Simulation summary

formula & symmetry & system & functional & result \\
\hline
ZrGeTe3 & Pnma & - & DFT-r2SCAN & total magnetic moment per atom 0.00 μ_B/atom \\
Sr3Pd2 & R-3 & (11-20) surface & r²SCAN+rVV10 & work function φ 2.59 eV \\
Sc5GeS4 & I4/m & - & DFT-r2SCAN & density 3.85 g/cc; energy relative to the most stable decomposition products 5 meV atom⁻¹; cohesive energy of the solid 5.49 eV/atom; D(EF) 0.41 per eV per atom \\
Zr5O2 & C2/c & - & DFT-r2SCAN & calculated band gap 0.00 eV \\